Q: What does PBEsol at r²SCAN's lattice give for a native carbon interstitial paired with a boron atom occupying a silicon lattice site in 4H-carborundum (4H polytype, charge 0, Cs symmetry)?
A: The bond length B-C (the shortest at the defect) is 1.467 Å.